{"compound": "Mg2TiGeO6", "space_group": "R3", "method": "rigid-ion Morse (force field)", "remark": "without LO-TO splitting", "highest phonon wavenumber at q = 0 (without LO–TO splitting) [cm⁻¹]": 831}